α-In₂Se₃-type single layer of AlInSeTe₂ whose five atomic planes run Te, Al, Se, In, Te from the bottom up, the polar form is the one with its fourfold metal below, uniform polarization reversal at fixed lattice, starting with the fourfold metal below and sixfold above, s is the path length over all atoms by r2SCAN+rVV10 (remark: not checked against measurements) -> relative energy at s = 4.61 Å 298.0 meV per 5-atom cell
monoclinic HfO₂ [P2₁/c, no. 14], complex of a magnesium substitutional on hafnium and a niobium substitutional on hafnium, charge -1, atom: Nb with 7 O at 1.87 to 2.27 Å, part of the defect by PBEsol ΔSCF on r2SCAN geometries (remark: such values missed their lab check, which had only other elements) -> Nb 3d core-level binding energy shift relative to substitutional Nb on the Hf site in charge state +1 -0.59 eV
[Zr(C₆H₁₀NO₄)(OH)(H₂O)₂] in water, capped octahedral, singlet, ligand bound by 2 alcohol O, 1 amine N and 1 carboxyl O; ligand, in any protonation state: bicinate by B3LYP-D4/C-PCM with no outer waters -> shortest bond length from Zr to the ligand's alcohol O 2.012 Å, longest bond length from Zr to the ligand's alcohol O 2.056 Å, distance from the Zr center to the coordinated carboxyl oxygen 2.153 Å, d(Zr–N_amine) 2.483 Å, r(Zr-OH) 2.084 Å, d_min(Zr–OH2) 2.351 Å
wurtzite GaN [P6₃mc, no. 186], complex of a manganese substitutional on gallium and the nitrogen vacancy, net spin 4 μB at charge +1 and 5 μB at charge 0, in a metastable form at charge +1 by HSE06 (remark: such values missed their lab check) -> PL band width W(0 K) for electron capture by the +1 state 0.44 eV
Ge(100)-(2×1):H with one H on each dimer atom, etch step Br(g) → Br (on its neighbour Ge), with none of the surface's bonds parted (the first reaction of Br• near the Ge-Ge back bond of (*Ge)GeBr3; once the site has reacted with 2 HBr), 1.28 nm² cell by rev-vdW-DF2//r2SCAN+rVV10 (remark: not checked against measurements; its electronic state is in doubt; without the halogen atom's spin-orbit coupling) -> reaction energy from the separated reactants to the product -1.13 eV
amorphous GaZnO_x (Ga/Zn = 1/5), Zn atom (bonded to 4 O; 2.75 Å from the defect) at an O vacancy holding one H (charge +1; as H on metal; the missing O was bonded to 1 Ga and 2 Zn; nearest metals Zn at 1.7 Å, Zn at 1.9 Å, Ga at 2.4 Å, Zn at 2.8 Å and Zn at 2.8 Å) by r2SCAN (remark: such values missed their lab check; a learned potential made the glass) -> nuclear quadrupole coupling constant C_Q of ⁶⁷Zn -14.6 MHz, ηQ 0.63
interstitial In near the interface of amorphous HfO2 on amorphous In3GaZn2O8, 1.0 Å into the amorphous HfO2 from interface 1, bonded to 4 O at charge +3, bonded to 1 In + 3 O at charge +1 by HSE06 (remark: one site in one model; a metastable level; includes a wider rearrangement of the stack; not converged with the cell's size; this method missed its lab check) -> thermodynamic transition level ε(+3/+2) relative to the valence band maximum of amorphous In₃GaZn₂O₈ 2.14 eV, E_CBM(a-In₃GaZn₂O₈) − ε(+3/+2) 0.13 eV, thermodynamic transition level ε(+3/+2) relative to the valence band maximum of amorphous HfO₂ 2.56 eV, E_CBM(a-HfO₂) − ε(+3/+2) 2.99 eV, thermodynamic transition level ε(+2/+1) relative to the valence band maximum of amorphous In₃GaZn₂O₈ 1.32 eV, E_CBM(a-In₃GaZn₂O₈) − ε(+2/+1) 0.94 eV
HfSiO₄ [I4₁/amd, no. 141], complex of a titanium substitutional on hafnium and the oxygen vacancy, charge -2, spin 1, about Cs symmetry, nucleus: Ti with 6 O at 2.21 to 2.55 Å, part of the defect and with the most spin by r2SCAN on HSE06 geometries (remark: transition-metal guests' couplings missed their lab check; much of the isotropic part may be the PAW potential's error; the orbital term is left out, and may be large; in a test radical the isotropic part was over 25% off the all-electron value) -> isotropic part of the ⁴⁷Ti hyperfine tensor 14.7 MHz
Mo₃Al [Pm3̄n, no. 223], Cr3Si-type structure, in tension along [111], other stresses relaxed by r2SCAN -> stored elastic energy at 15% elongation 235.1 meV/atom, stored elastic energy at 17.5% elongation 303.6 meV/atom, stored elastic energy at 20% elongation 375.2 meV/atom, stored elastic energy at 22.5% elongation 447.5 meV/atom, stored elastic energy at 25% elongation 518.0 meV/atom
reaction Ru(Me-amd)2(CO)2* → Ru(Me-amd)2(CO)* + CO* on Ru(0001) precovered with 5.7 NH per nm², 1.59 nm² cell, Me-amd: N,N'-dimethylacetamidinate by harmonic transition-state theory on rev-vdW-DF2 (remark: this method missed its lab check on clean surfaces' barriers; may be too fast, as any rise to the separated fragments isn't counted) -> log10 of the rate constant of the forward reaction in s⁻¹ at 200 °C 11.1, log10 of the rate constant of the forward reaction in s⁻¹ at 300 °C 11.5, log10 of the rate constant of the forward reaction in s⁻¹ at 400 °C 11.8, log10 of the reactive sticking coefficient at 300 °C, neglecting site blocking by the layer 0.0
amorphous SiO₂ surface bearing 1.4 free OH groups per square nanometer, etch step (*O)3Si(OH) + HF(g) + NH3(g) → (*O)2SiF(OH) + *OH + NH3(g) (HF breaking the Si-O back bond, with NH3 as the proton's relay), at the Si that starts bonded to O at 1.62, O at 1.63, O at 1.65 and O at 1.66 Å, whose 1.66 Å bond breaks, 1.45 nm² cell by rev-vdW-DF2//r2SCAN+rVV10 (remark: not checked against measurements; one patch of a glass that a learned potential made; one site of one small amorphous model; the surface is metastable, as it has a lower form) -> E_coads (both molecules before reaction, negative when bound) -1.45 eV, ΔE_rxn from isolated reactants to adsorbed products (before desorption) -2.53 eV
Pd3Be [Cmcm] by r2SCAN + spin-orbit coupling + Boltzmann transport (remark: the same calculation in r2SCAN missed its lab check) -> electron mean free path λ along a at 295 K, from the ρλ product and the phonon-limited resistivity 24.7 nm, phonon-limited electron mean free path at 295 K along the b axis, calculated as ρλ divided by the phonon-limited resistivity 21.6 nm, c-axis electron mean free path at 295 K, ρλ/ρph 18.7 nm, λe along a (current-weighted, T = 295 K) 26.2 nm, b-axis electron mean free path at 295 K (current-weighted average) 22.6 nm, λe along c (current-weighted, T = 295 K) 19.7 nm
clean C54-TiSi₂(001) slab, C atom (bonded to H, N and 2 C; one of 2 alike) of intact adsorbed SiH3(NiPr2), coverage 0.64 per nm² by r2SCAN ΔSCF on r2SCAN+rVV10 geometries (remark: its lab check passed, but had no case like this; the thin slab distorts; the surface is metastable, as it has a lower form; a bond of the surface opens; the hole is probably overscreened in this small cell; a charge-transfer final state, so the main line may lie higher) -> binding energy of the C 1s photoemission line (zero at the Fermi level, calibrated using one measured line) 286.15 eV
hydroxylated β-Ga2O3(010), with 5.8 terminal OH and 5.8 bridging OH per nm², etch step *Ga + *OH + HBr(g) → *Ga-Br + H2O(g) (HBr turning OH into H2O), 1.37 nm² cell by r2SCAN+rVV10 -> vacuum-aligned HOMO level of the starting slab -6.92 eV, vacuum-aligned LUMO level of the starting slab -3.52 eV, highest occupied energy level of the slab relative to vacuum after the reaction step and removal of any gaseous product -6.76 eV, lowest unoccupied energy level of the slab relative to vacuum after the reaction step and removal of any gaseous product -3.97 eV
4H-SiC [P63mc], C on Si's site next to Ti on Si's site, 4H polytype, charge -1, spin 1/2, on the quasi-cubic site of Si and the quasi-cubic site of Si, about C1 symmetry, nucleus: Ti with 4 C at 2.05 to 2.10 Å, part of the defect and with the most spin by r2SCAN on HSE06 geometries (remark: transition-metal guests' couplings missed their lab check; the orbital term is left out, and may be large; in a test radical the isotropic part was over 25% off the all-electron value) -> A_dip(⁴⁷Ti) (A∥ = A_iso + 2A_dip) -9.28 MHz
amorphous In-Ga oxide (In:Ga = 1:1), In atom (bonded to 5 O; 2.46 Å from the defect) at interstitial H (charge -1; as H on metal; nearest metals In at 1.8 Å, In at 2.2 Å, In at 2.5 Å, Ga at 3.0 Å and Ga at 3.2 Å) by HSE06 on r2SCAN geometries (remark: such values missed their lab check, which had only other elements; a learned potential made the glass; usually not the lowest form at this charge) -> indium-115 quadrupolar coupling C_Q -266 MHz
rutile TiO2 [P42/mnm], vacancy of Ti next to interstitial H, charge -3, Cs symmetry, local vibrational mode: the 2nd highest of 2, a bend or wag of H across its bond to O by RPBE at r2SCAN's lattice (remark: the perfect host has unstable modes in r2SCAN) -> harmonic wavenumber 966 cm-1
Si(100)-(2×1), with one OH and one H on each dimer, and every OH on the same side of the row, band of the O-H stretch of OH bonded to Hf and Si (one mode per cell) at the reacting site before the step O-H* + O-HfCl3* → (O)2HfCl2* + HCl (earlier: HfCl4 binds at O-H and loses Cl as HCl), 1.2 nm² cell by PBEsol (remark: not checked against measurements) -> infrared intensity per cell for polarization perpendicular to the surface 38 km/mol
amorphous oxide with a metal composition of In:Ga:Zn = 1:4:1, In atom (bonded to 5 O; to 6 O without the defect; 2.72 Å from the defect) at an O vacancy holding two H (charge +2; as one H on metal and a hydroxyl; the missing O was bonded to 1 In, 1 Ga and 1 Zn; nearest metals Ga at 2.1 Å, Zn at 2.2 Å, In at 2.7 Å, Ga at 2.8 Å and Zn at 3.1 Å) by r2SCAN (remark: such values missed their lab check, which had only other elements; a learned potential made the glass) -> indium-115 quadrupolar coupling C_Q 204 MHz, ηQ 0.65
amorphous GeSe2, reaction Ge-Se + HBr → Ge-Br + H-Se of one molecule with one Ge-Se bond, at one 2.5 Å bond picked for a low transition state, with the attacked Ge bonded to 3 Se, and the leaving Se to 2 Ge at an angle of 93° to the bond by r2SCAN+rVV10 (remark: not checked against measurements; a learned potential made the glass) -> pre-reactive complex energy relative to the separated reactants (free molecule and empty glass) -0.43 eV
ZrSi2 [Cmcm], Cu migration by the interstitial mechanism, axes c < a < b by r2SCAN -> net atomic charge of Cu from Bader analysis, lowest-energy state -0.81 e, magnetic moment of Cu in the lowest-energy state 0 Bohr magnetons, ground-state relaxation volume 11.1 Å^3, shortest Cu–Si interatomic distance in the most stable configuration 2.27 Å, shortest Cu–Zr interatomic distance in the most stable configuration 2.92 Å
amorphous Ga-Zn oxide (Ga:Zn = 5:1), O atom (bonded to 4 Ga; 3.08 Å from the defect) at an O vacancy holding one H (charge -1; as H on metal; the missing O was bonded to 3 Ga; nearest metals Ga at 1.6 Å, Ga at 1.7 Å, Ga at 2.1 Å, Ga at 3.2 Å and Ga at 3.6 Å) by r2SCAN (remark: such values missed their lab check; a learned potential made the glass; metals trap two of the electrons; the sign means little, as η is near 1) -> electric quadrupole coupling constant C_Q of the O-17 nucleus -2.12 MHz, ηQ 0.95
In diffusing along the Σ11 (113)[11̄0] STGB of fcc Rh by r2SCAN (remark: this method missed its lab check) -> energy of substitutional In relative to the lowest-energy In configuration there 0.00 eV, energy of the In_Rh–V_Rh pair relative to the most stable In state there 0.98 eV
OH on CH₂CHCHCH₂-precovered Mo(110) (1.8 CH₂CHCHCH₂/nm²), 1.12 nm² cell by rev-vdW-DF2 (remark: this method missed its lab check on clean surfaces; the layer has a lower arrangement that the search missed) -> E_form using H₂O gas and H₂ gas as references -1.32 eV, ΔE_ads relative to the clean surface (positive = weaker adsorption) 0.10 eV